Within DFT (PBEsol), the band of the C-H stretch of CH3 bonded to N (mixed with the antisymmetric C-H stretch of CH3 bonded to C; the higher in wavenumber of 2 such; 2 modes per cell) at the reacting site after the step N-H* + Hf(NEtMe)4 → N-Hf(NEtMe)3* + HNEtMe on α-cristobalite SiO₂(101) at a coverage of 4.9 NH₂ nm⁻² (simulation cell of 1.6 nm²) (remark: not checked against measurements; one of several forms of this termination; the product may have lower forms) is found to have an infrared intensity I_⊥ (per cell, field perpendicular to the surface plane) of 0.2 km/mol.

Within DFT (PBEsol), the band of the Mo-Cl stretch of Cl bonded to Mo (one mode per cell) at the reacting site after the step MoO2Cl2 → MoO2Cl* + Cl* on pristine m-HfO₂(1̄11) surface (simulation cell of 1.3 nm²) (remark: not checked against measurements; the product may have lower forms; rough, from few k-points) is found to have an integrated IR absorption intensity per cell, summed over both in-plane polarisations of 4.4 km/mol.

The band of the Si-H stretch of SiH bonded to three Si (one mode per cell) at the reacting site after the step GeH4(g) → GeH3* + H* (at neighbouring atoms of two dimers in one row (bare Si and bare Ge)) on clean Si(001)-2×1 (2.4 nm² cell) was studied in DFT (PBEsol) (remark: not checked against measurements; the product may have lower forms), where its infrared intensity I_⊥ (per cell, field perpendicular to the surface plane) equals 14 km/mol.

The band of the rock of CH3 bonded to N (the 4th highest in wavenumber of 4 such; one mode per cell) at the reacting site after the step N-H* + SiMe2(NMe2)2 → N-SiMe2(NMe2)* + HNMe2 on β-Si₃N₄(0001) with surface densities of 6.0 nm⁻² for NH₂ and 6.0 nm⁻² for NH (simulation cell of 1.5 nm²) was studied in r2SCAN+rVV10 (remark: not checked against measurements; the product may have lower forms), where its infrared intensity I_⊥ (per cell, field perpendicular to the surface plane) equals 0.3 km/mol.

Within rev-vdW-DF2, the band of the Al-N stretch of N bonded to Al and two C (mixed with the motion of the slab's own bonds; one mode per cell) at the reacting site after the step SiMe3(NMe2) → SiMe3* + NMe2* on (0001)-oriented α-Al₂O₃ with a bare surface (simulation cell of 1.4 nm²) (remark: not checked against measurements; the product may have lower forms) is found to have an infrared intensity I_⊥ (per cell, field perpendicular to the surface plane) of 11 km/mol.